Calculated properties

With DFT (PBEsol), we obtain for Bi substituting for Si (site 4 of 5) in Si5C3 [Pm] (1 in 20) a ΔE_sub of 3.61 eV.

Calculations on a Ge_Al center in NaAlSi [P4/nmm] (site fraction 1/8) with DFT (r2SCAN) yield a ΔE_sub of 0.88 eV.

With DFT (PBE), we obtain for a Li_i^0 center in Si3Sn [P-4m2] (+1.6% biaxial (001) strain, 32-atom supercell, Si-rich conditions) a ΔEf of -0.02 eV.

Calculations on tetragonal WSi2 [I4/mmm] with RPBE yield an electronic density of states near the Fermi level (within about 0.4 eV) of 0.115 states/eV per atom.